First-principles data

Calculations on interstitial N in CuAu-ordered GaAlAs2 in P-4m2 (an ordered alloy) with G0W0@r2SCAN + r2SCAN relaxation energies (remark: a lower state may be missing; not converged with the cell's size; not checked against measurements) yield a transition level above valence band (+1/0) of 0.26 eV and a transition level above valence band (0/-1) of 1.03 eV. Calculations on the As_{Mo} defect in 2H-molybdenum(IV) sulfide in P6₃/mmc with r2SCAN+rVV10 with HSE06 band edges (remark: a charge may not be stable; this method missed its lab check) yield a transition level above valence band (-1/-2) of 1.39 eV and a transition level below conduction band (-1/-2) of 0.09 eV. With rev-vdW-DF2, we obtain for N on Sb's site in free-standing monolayer antimonene (buckled honeycomb) (remark: depends on the cell's size; such values missed their lab check) a transition level above valence band (0/-1) of 1.34 eV, a transition level below conduction band (0/-1) of -0.12 eV and a transition level relative to the vacuum level (0/-1) of -3.61 eV. With DFT-r2SCAN, we obtain for the Taᵢ defect in 4H-silicon carbide in P6₃mc (spin magnetic moments of 1 and 0 μB in charge states +2 and +1, respectively) (remark: this method missed its lab check) a transition level above valence band (+2/+1) of 1.26 eV and a transition level below conduction band (+2/+1) of 1.34 eV. Calculations on the Zn_{Zr} defect in monoclinic zirconium oxide in P2₁/c with DFT-HSE06 (remark: the host's gap may be too narrow) yield a transition level above valence band (0/-2) of 1.40 eV and a transition level below conduction band (0/-2) of 3.87 eV. With DFT-r2SCAN, we obtain for the (N_{O}–Va_{O}) defect complex in monoclinic hafnium dioxide in P2₁/c (lowest-energy configuration for each charge state) (remark: its two charges lie on unlike sites or axes; not checked against measurements) a transition level above valence band (0/-1) of 3.69 eV, a pressure coefficient of the transition level's height above the valence band (0/-1) of 6 meV/GPa and a pressure coefficient of the transition level's depth below the conduction band (0/-1) of 0 meV/GPa. Calculations on substitutional Sb on the Te site in freestanding 2H-MoTe₂ monolayer with DFT-HSE06 (remark: such values missed their lab check) yield a transition level above valence band (+1/0) of -0.07 eV, a transition level below conduction band (+1/0) of 1.64 eV, a transition level relative to the vacuum level (+1/0) of -5.29 eV, a transition level above valence band (0/-1) of 0.53 eV, a transition level below conduction band (0/-1) of 1.04 eV and a transition level relative to the vacuum level (0/-1) of -4.68 eV. Calculations on the Hf_{Al} defect in corundum (aluminium oxide) with G0W0@r2SCAN + r2SCAN relaxation energies (remark: spin-orbit coupling matters here, and is left out; less sure for a partly filled d or f shell; the host's gap may be too narrow; not converged with the cell's size; not checked against measurements) yield a transition level above valence band (+1/0) of 7.61 eV and a transition level above valence band (0/-1) of 8.31 eV. With DD-RSH-CAM, we obtain for Cr on Ti's site in tetragonal PbTiO3 in P4mm (remark: less sure for a partly filled d or f shell; a charge may not be stable; this method missed its lab check) a transition level above valence band (+1/0) of 0.05 eV and a transition level below conduction band (+1/0) of 3.83 eV. Calculations on Au_ad on free-standing ML h-BN with rev-vdW-DF2 (remark: such values missed their lab check) yield a transition level above valence band (+1/0) of -0.29 eV, a transition level relative to the vacuum level (+1/0) of -6.26 eV, a transition level above valence band (0/-1) of 2.50 eV and a transition level relative to the vacuum level (0/-1) of -3.47 eV. Calculations on a vacancy of O next to a vacancy of O in HfZrO4 in Pc (an ordered alloy, in its lowest form at each charge) with DD-r2SCAN (remark: its two charges lie on unlike sites or axes; not checked against measurements) yield a transition level above valence band (+1/0) of 4.34 eV, a pressure coefficient of the transition level's height above the valence band (+1/0) of -5 meV/GPa and a pressure coefficient of the transition level's depth below the conduction band (+1/0) of 18 meV/GPa. Calculations on an excess Ru atom in non-crystalline AlN (average of the lowest-energy sites of the cells) with r2SCAN+rVV10 on r2SCAN geometries (remark: not checked against measurements; a learned potential made the glass) yield a transition level above valence band (+2/+1) of 0.57 eV, a transition level above valence band (+1/0) of 1.02 eV and a transition level above valence band (0/-1) of 1.83 eV.